Computed values

PBE gives monoclinic ordered GeS₀.₅Te₀.₅ (Pm) (+1.6% isotropic strain within the (001) plane) (remark: without LO-TO splitting) an ω_max(Γ) of 263 1/cm.
GFN1-xTB (tight binding) gives rutile (TiO₂) (under uniaxial strain of -2% in the [001] direction) (remark: without LO-TO splitting) an ω_max(Γ) of 666 1/cm. In the lab, unstrained TiO2 (rutile, P42/mnm) shows a highest zone-centre phonon of 826 cm⁻¹ (single crystal, B2g mode).